{"compound": "ZnGe3O4", "space_group": "Pmm2", "method": "r2SCAN+rVV10", "average electron effective mass [m0]": 0.64}
{"compound": "PbBi2ZrO6", "space_group": "R3", "method": "DFT (PBEsol)", "average electron effective mass [m0]": 0.88}
{"compound": "Cs2TaSI5", "space_group": "I4mm", "method": "DFT (PBEsol)", "remark": "doubtful", "average electron effective mass [m0]": 0.74}
{"compound": "BeCuP", "space_group": "R-3m", "method": "DFT (PBEsol)", "remark": "doubtful", "average electron effective mass [m0]": 0.41}
{"compound": "Cu2CdTiS4", "space_group": "I-42m", "method": "N12", "average electron effective mass [m0]": 0.89}
{"compound": "Rb2HgBr3Cl", "space_group": "Cm", "method": "DFT (PBEsol)", "average electron effective mass [m0]": 0.34}
{"compound": "LaAlPAs", "space_group": "R3m", "method": "DFT (PBEsol)", "average electron effective mass [m0]": 0.17}
{"compound": "LaSbS2F2", "space_group": "Pmn2_1", "method": "HSE06+D3(BJ)", "average electron effective mass [m0]": 0.55}